Computed values

WC gives rhombohedral PtCu6Al in #166 a density of states within about 0.2 eV of the Fermi level of 0.345 states/eV per atom.
PBEsol gives orthorhombic NbWO4 in #65 (P = 4 GPa) a density of states within about 0.2 eV of the Fermi level of 0.478 states/eV per atom.
PBEsol gives tetragonal ZnSiP2 in #123 a density of states within about 0.2 eV of the Fermi level of 0.398 states/eV per atom.
PBEsol predicts that orthorhombic Ti2SO in #44 (+1% strain applied along the [100] axis) has a lattice constant a of 3.015 Å, a lattice constant b of 6.083 Å, a lattice constant c of 5.312 Å, a density of 4.901 g/cm³, a mean distance to the nearest neighbour of 2.245 Å and a shortest distance from O to its first shell of neighbours of 2.209 Å.